{"compound": "bare (010) surface of NiSi (space group Pnma, b < a and b < c)", "system": "surface Si atom (bonded to 4 Ni and Si, and to Mo of the adsorbate; 0.2 Å above the adsorbate-free surface's top heavy atom) beside reacted MoOCl4 (split into Cl3MoO (on Ni and Si) and Cl (on Si)), coverage 0.89 per nm²", "method": "r2SCAN+rVV10", "remark": "the thin slab distorts; the surface is metastable, as it has a lower form; other products may be lower", "shortest bond length Si-Ni [Å]": 2.29, "longest bond length Si-Ni [Å]": 2.51, "bond length Si-Si [Å]": 2.53, "bond length Si-Mo (to the adsorbate) [Å]": 2.43}